- fluorinated ($\bar{1}$11) surface of monoclinic HfO$_{2}$ with 18.3 F atoms per nm², reaction Hf(C2H5)* + F* + Zn(C2H5)2(g) → Hf(C2H5)2* + ZnF(C2H5)(g) at a top Hf atom (originally bonded to 6 F; already out on the surface, 6.3 Å from its lattice site), reconstructed surface, 1.31 nm² cell: ωB97M-V//r2SCAN+rVV10 (remark: not checked against measurements; the surface has many rebuilt forms, and lower ones may exist; the surface is metastable, as it has a lower form) ΔE of ligand uptake 1.15 eV